[PW91] hexagonal K5AgS3 (space group P-62m, No. 189): electron effective mass = 0.32 electron masses
[HSE06] orthorhombic K2MnPI (space group Ima2, No. 46), spins ferromagnetic: theoretical band gap = 1.53 eV